Computed values

The (001) facet of orthorhombic AlAuY (space group Pnma, orthorhombic) (terminated by Y over Au) was studied in r2SCAN, where its tensile surface stress τ averaged over in-plane directions equals 2.2 N/m.
The (011) facet of orthorhombic BiMg$_5$Y$_6$ (space group Immm, orthorhombic) (terminated by half a plane of Bi over Y) was studied in r2SCAN, where its tensile surface stress τ averaged over in-plane directions equals 0.3 N/m.
Within r2SCAN, the (100) facet of tetragonal YbSe$_2$ (space group P4/nmm, tetragonal) (terminated by YbSe$_2$ over YbSe$_2$) is found to have a tensile surface stress τ averaged over in-plane directions of 0.7 N/m.
Within r2SCAN+rVV10, the (201) facet of monoclinic BiTe$_2$ (space group C2/m, monoclinic) (terminated by Te over Te and 2 Te) is found to have a tensile surface stress τ averaged over in-plane directions of 0.9 N/m.